Simulation summary

Compound & Space group & Case & Functional & Remark & Density of states within about 0.4 eV of the Fermi energy [states/eV per atom] \\
\hline
Si₈Ti₃W & C222 & - & HSE12s+SOC & - & 0.273 \\
potassium hafnium tantalum oxide K₂HfTaO₆ & Fm-3m & Rb atom occupying a K lattice site, substituted fraction x = 1/8 & r2SCAN meta-GGA & - & 0.493 \\
2H-NbSe₂ & - & substitutional phosphorus impurity at the selenium site (P_{Se}), site fraction 1/16 & GFN1-xTB (tight binding) & doubtful: it relaxed to a cell whose proportions differ from the given one's by over 8% & 0.960 \\
Ru₅Ta₂V & Pbam & - & BEEF-vdW & - & 0.573 \\